First-principles data

According to HSE06 ΔSCF on r2SCAN+rVV10 geometries, a surface Hf atom (bonded to 6 O, and to Cl of the adsorbate; 1.5 Å below the adsorbate-free surface's top heavy atom; one of 2 alike) beside reacted WCl6 (split into Cl5W (on Hf and O) and Cl (on Hf)) on hydroxylated (-111) face of monoclinic-phase HfO2 bearing 2.3 terminal and 2.3 bridging OH groups per square nanometer (surface coverage 0.76 nm⁻²) (remark: its lab check passed, but had no case like this; its calibration, in a metal, may not carry over; other products may be lower; less sure for a transition metal in a compound) has a Hf 4f7/2 BE (vs. E_vac of the adsorbate-free surface, one-point calibration to experiment) of 21.38 eV.
According to binary-encounter-Bethe (BEB) theory on G0W0 levels//ωB97X-D3(BJ), gaseous GaCl3(thf) (name: trichloro(tetrahydrofuran)gallium) (remark: not checked against measurements) has a σ_ion (total, electron impact, 100 eV) of 23.9 Å², a σ_ion (total, electron impact, 200 eV) of 19.2 Å², a σ_ion (total, electron impact, 500 eV) of 11.5 Å² and a σ_ion (total, electron impact, 1000 eV) of 7.09 Å².
According to rev-vdW-DF2, the reaction 3 Al(CH3CH(CH2)CH3)3(g) + Cu(acac)2(g) → CuAl(s) + 2 Al(CH3CH(CH2)CH3)2(acac)(g) + 5 CH3C(CH2)CH3(g) + 5/2 H2(g) (acac: acetylacetonate) (remark: this method missed its lab check, putting depositions too far uphill) has a reaction energy without zero-point or thermal corrections of -2.16 eV, a free energy change of the reaction at 200 °C, 1 bar of each gas of -6.48 eV, a free energy change of the reaction at 300 °C, 1 bar of each gas of -7.24 eV and a free energy change of the reaction at 400 °C, 1 bar of each gas of -8.00 eV.
At the rev-vdW-DF2 level, the band of the bend of CH bonded to two C and Ru (mixed with the C-C stretch of CH bonded to two C and Ru; the 2nd highest in wavenumber of 4 such; 2 modes per cell) at the reacting site before the step O-H* + O-Ru(C5H5)* → (O)2Ru* + CpH (earlier: RuCp2 binds at O-H and loses Cp as CpH) on a-SiO2 with 4.1 surface OH sites per nm² (1.5 nm² supercell) (remark: such values missed their lab check in r2SCAN+rVV10; one small patch, and a learned potential made the glass) shows an intensity-weighted mean harmonic frequency of 1031 cm-1.
At the r2SCAN ΔSCF on r2SCAN+rVV10 geometries level, an O atom (bonded to O, and to 2 Cu of the surface; one of 2 alike) of intact adsorbed O2 on bare Cu(100) (coverage 0.99 per nm²) (remark: not checked against measurements) shows an O 1s BE shift from O with 2 bonded H neighbors in H2O vapor (WF of the adsorbate-free surface added) of -4.88 eV, an initial-state O 1s binding energy shift (vs. O bound to 2 H in gaseous H2O, work function of the adsorbate-free surface added) of 1.23 eV and a final-state (FS) term of the O 1s CLS (ref. O bound to 2 H in H2O gas, adsorbate-free surface WF added) of -6.11 eV.
At the HSE06-D3(BJ)//r2SCAN+rVV10 level, the reaction SiH2Br2(g) → SiH2Br* + Br* (dissociative adsorption; SiH2Br goes to the Ge rest atom and Br to the Ge adatom) at an adatom and the nearest rest atom (bare Ge and bare Ge) on clean Ge(111)-(2×2) adatom reconstruction (surface cell area 1.66 nm²) (remark: not checked against measurements) shows an adsorption energy before reaction (negative if bound) of -0.68 eV and an E(product) − E(separated reactants) of -1.61 eV.
At the DD-RSH-CAM level, a B atom occupying a P lattice site in Ga3AlP4 (P-43m) (chemically ordered alloy) shows a (1-/2-) defect level above the top of the valence band of 0.87 eV and a (1-/2-) defect level below the bottom of the conduction band of 1.50 eV.
At the LC-ωPBE-D3(BJ)/SMD//B3LYP-D4 with no outer waters level, the aqueous conversion of [Fe(C8H4O4)(H2O)4]⁺ (octahedral, sextet, ligand bound by 2 carboxyl O) to [Fe(C8H5O4)(OH)(H2O)3]⁺ (octahedral, sextet, ligand bound by 2 carboxyl O, protonated at carboxyl O) (balanced by liquid water; ligand, in any protonation state: phthalate) (remark: not checked against measurements) shows a ΔG° at 25 °C of 11.7 kJ/mol.
According to r2SCAN+rVV10, a polar o-phase (Pca21) Hf0.5Zr0.5O2 (011) film with 8 layers of metal ions and vacuum on both sides (P along c, Hf and Zr ordered on alternate planes, F⁻ adsorption on the positive side and F-for-O substitution on the negative side, 2 of each per 37 Å²) (remark: not checked against measurements; it may have no barrier to the lower form; only metastable; the k-mesh can miss a band edge) has a surface ionization energy at the positive end of the polarization of 6.17 eV, an E_vac − E_VBM at the negative polar surface of 5.94 eV, an electron affinity χ of the positively poled surface of 2.12 eV, an electron affinity χ of the negatively poled surface of 1.90 eV and a calculated energy gap (counting any surface states) of 4.04 eV.
According to harmonic transition-state theory on rev-vdW-DF2, the reaction Ru(C6H6)(chd)* → Ru(C6H6)* + chd* on Al-terminated RuAl(100) precovered with 16.1 H per nm² (1.61 nm² cell, chd: 1,3-cyclohexadiene) (remark: this method missed its lab check on clean surfaces' barriers; only an estimate, as no saddle converged; may be too fast, as any rise to the separated fragments isn't counted) has a log10 of the forward rate constant in s⁻¹ at 200 °C of -18.9, a log10 of the forward rate constant in s⁻¹ at 300 °C of -13.4, a log10 of the forward rate constant in s⁻¹ at 400 °C of -9.5 and a log10 of the reactive uptake coefficient at 300 °C, excluding site blocking by the layer of -17.0.
At the PBEsol ΔSCF on HSE06 geometries level, a Hf atom (bonded to 6 O at 2.02 to 2.47 Å and 1 H at 2.33 Å; bonded to the added H; 4.5 Å into the amorphous HfO2 from the interface) at interstitial H (charge +1; 5.6 Å into the amorphous HfO2 from the interface) in a stack of amorphous In3GaZn2O8 capped with amorphous HfO2 (remark: atoms' shifts narrowly missed their lab check; one small model of the interface; the frozen core made Hf's shifts 21% too large in test molecules) shows a Hf 4f core-electron binding energy shift (ΔCEBE), zeroed at the interior average of the amorphous HfO2 film without the defect of 0.54 eV, a hafnium 4f chemical shift excluding final-state screening, referred to the average photoemission line inside the amorphous HfO2 film without the defect of 0.55 eV and a final-state relaxation component of the hafnium 4f photoemission shift from the average line inside the amorphous HfO2 before the defect is introduced of -0.01 eV.
According to PBEsol on HSE06 geometries, a pair made of a Sc atom occupying a Zr lattice site and interstitial H in monoclinic ZrO2 (P2_1/c) (charge -1, spin 1/2, about C1 symmetry, nucleus: Zr with 7 O at 2.09 to 2.26 Å, 3.35 Å from the atom with the most spin) (remark: not checked against measurements; this charge is never the stable one) has a ⁹¹Zr nuclear quadrupole coupling constant (NQCC) of -19.2 MHz.